Q: What does DFT-PBEsol give for Sc₂VAsO₈ (I4̄, #82) (+1% uniaxial strain along [001])?
A: The mean electron effective mass is 3.34 m_e.

Task: estimate the PBEsol+DMFT result for Sc₃Zr₂Co₂ (C2/m, #12).
Answer: largest lasting moment of a d shell in the paramagnet 0.088 μB, largest instantaneous moment of a d shell 1.411 μB and mass enhancement of the quasiparticles 1.057